Computed values

At the PBEsol level, the Si supercell with 1 Si removed and 2 O and 1 S inserted (q = +2, structure 892112) shows an energy from the start of -0.74 eV.
According to PBEsol, SiO2: α-quartz with 2 C, 1 O and 2 H added, structure 97f0a2 has an energy from the start of -0.15 eV.
At the PBEsol level, HfO2: polar orthorhombic HfO2 with 1 O, 1 Si, 1 Y and 1 H added, and 2 Hf removed, in charge state −2, structure a1ccf3 shows an energy from the start of -0.29 eV.
At the PBEsol level, GaAs: GaAs with 1 Te added and 3 As removed, in charge state −1, structure b6f9cf shows an energy from the start of -0.54 eV.